Relaxed structures from a DFT study of these cases:
- bulk polar (Pca21) ZrO2; stress-free
- bulk bcc V; stress-free
- a shorted capacitor of polar (Pca21) ZrO2 (111) between V(111) electrodes; 6 cation planes thick, bcc V strained to fit the film, abrupt single-domain model

They can include metastable forms, forms that only their symmetry keeps from distorting, and reference structures, such as a clean host or a free molecule. Many lattices were held, and may come from another functional. Learned potentials proposed many of the starting structures, and made any amorphous part.

A periodic stack of film and electrode (48 O, 30 V and 24 Zr atoms), relaxed in r2SCAN+rVV10 with its third lattice vector free:
102
Lattice="-3.5037 6.2559 0 -7.3049 0 0 1.068 3.0634 27.0898" pbc="T T T"
Zr -3.943 0.053 0.016
Zr -8.914 3.221 0.042
Zr -5.174 3.152 0
O -3.389 1.989 0.497
O -7.03 3.084 0.9
O -9.073 5.316 0.878
O -0.667 0.444 1.653
O -4.598 3.761 1.962
O -6.876 6.253 2.122
O -1.855 3.21 2.238
O -5.513 1.184 2.699
Zr -3.528 2.05 2.783
Zr -7.32 2.112 2.853
Zr -8.719 5.277 2.962
Zr -5.183 5.374 3.066
O -6.985 4.117 3.489
O -1.727 1.224 3.819
O -3.219 5.121 3.879
O -4.114 2.545 4.653
O -8.115 5.874 4.935
O -6.859 2.124 5.059
O -5.363 5.35 5.207
O -1.711 3.304 5.708
Zr -7.045 4.159 5.735
Zr -3.516 4.24 5.849
Zr -1.402 1.169 5.924
Zr -5.181 1.24 6.027
O -3.187 6.248 6.452
O -3.21 0.988 6.841
O -5.232 3.354 6.782
O -7.614 4.672 7.621
O -0.804 1.746 7.9
O -3.058 4.258 8.035
O -5.361 1.222 8.166
O -5.21 5.431 8.675
Zr -3.243 6.293 8.707
Zr -7.015 6.366 8.802
Zr -4.906 3.297 8.894
Zr -1.372 3.373 8.994
O -3.185 2.121 9.414
O -8.734 5.488 9.746
O -6.712 3.114 9.812
O -3.817 6.794 10.593
O -4.321 3.871 10.875
O -6.556 6.371 10.996
O -1.556 3.354 11.128
O -8.708 7.561 11.643
Zr -3.23 2.159 11.666
Zr -7.024 2.227 11.778
Zr -8.412 5.447 11.856
Zr -4.887 5.499 11.963
O -6.715 4.234 12.429
O -4.937 7.626 12.727
O -2.905 5.238 12.764
O -3.754 2.659 13.547
O -7.776 6.009 13.845
O -6.605 2.211 13.951
O -5.077 5.505 14.096
Zr -6.865 4.272 14.652
Zr -3.317 4.337 14.719
Zr -4.472 7.428 14.835
O -1.455 3.374 14.927
Zr -8.342 7.645 14.974
O -2.715 6.285 15.271
O -5.063 3.525 15.514
O -6.351 7.564 15.874
V -1.847 2.783 16.903
V -2.23 6.252 17.131
V -5.413 4.095 17.269
V -6.74 6.539 17.531
V 0.389 2.236 17.884
V -3.138 4.339 18.124
V -0.65 4.394 18.638
V -4.465 2.201 18.722
V -4.4 6.509 18.706
V -1.995 2.29 19.563
V -1.908 6.444 19.645
V -5.619 4.331 19.684
V -6.791 6.446 20.374
V -3.095 8.528 20.504
V -3.145 4.306 20.564
V -4.364 6.448 21.216
V -0.698 4.32 21.362
V -7.912 8.481 21.353
V -1.867 6.387 22.115
V -5.578 4.305 22.154
V -5.491 8.488 22.222
V -6.81 6.362 22.971
V -3.072 4.241 23.115
V -3.065 8.633 23.165
V -4.404 6.307 23.687
V -7.76 8.439 24.037
V -0.667 4.43 24.15
V -2.223 6.765 24.478
V -5.387 4.439 24.72
V -5.134 8.21 24.787
O -6.944 7.875 25.726
O -7.177 4.658 25.96
O -2.292 7.189 26.346
O -4.627 4.267 26.56
O -4.559 8.348 26.759
Zr -2.54 9.178 26.856
